DFT results

Within r2SCAN, the Ni-Ag compound Ni2Ag3 (#139) is found to have a ρ of 10.06 g/cm^3, a mean nearest-neighbor separation of 2.586 Å, an a-axis lattice constant of 2.824 Å, a unit cell dimension c of 18.26 Å and an average Ag-site bond length (12 nearest neighbors) of 2.838 Å.

Within PBEsol, the W-Au-Zn-Pd compound W2Au10Zn3Pd (#38) is found to have a density of states within about 0.4 eV of the Fermi energy of 0.486 states/eV per atom.

Within WC, Nb3P2 (niobium phosphide) (#127) (at the lattice parameters of Nb3B2) is found to have a density of states within about 0.2 eV of the Fermi energy of 0.541 states/eV per atom.

SnPtSe4 (tin platinum selenide) (#74) was studied in HSE12s, where its calculated VBM–CBM gap equals 1.06 eV.

Within HSE06, PbSnS2 (lead tin sulfide) (#38) (-1% equibiaxial strain in (001)) is found to have a calculated E_g (direct) of 1.293 eV.

Ti4Te3SeH4I4 (#160) was studied in rVV10, where its average volume per atom equals 20.9 Å³ per atom.

the Pt-Cu compound Pt5Cu7 (#65) was studied in LDA (remark: doubtful: it includes the strain energy of another functional's geometry), where its enthalpy of formation equals -0.07 eV per atom.

the Ti-Co-Zn compound Ti2Co3Zn (#164) was studied in PBEsol, where its enthalpy of formation equals -0.41 eV per atom.

ScInC3N6 (#8) (at the lattice parameters of YScC3N6) was studied in PBEsol, where its lowest photon energy hν with α ≥ 10 μm⁻¹ equals 2.534 eV, its reflectivity R(λ = 589 nm) equals 22.14 %, its index of refraction at 589 nm equals 2.763, its extinction coefficient at 589 nm equals 0.188, its index of refraction at 193 nm equals 1.876 and its extinction coefficient at 193 nm equals 1.203.

Sr2SbTaO6 (R-3) (at 6 GPa) was studied in LDA, where its calculated E_g (direct) equals 1.419 eV.

InGa7Se7S (#156) was studied in LDA (remark: doubtful: it includes the strain energy of another functional's geometry), where its enthalpy of formation equals -0.55 eV per atom.

Within MS-PBEl, the Ta-Co-Pt-Al compound TaCoPt2Al4 (#123) (at the lattice parameters of TaCoNi2Al4) is found to have a net magnetization of 0.10 Bohr magnetons per atom.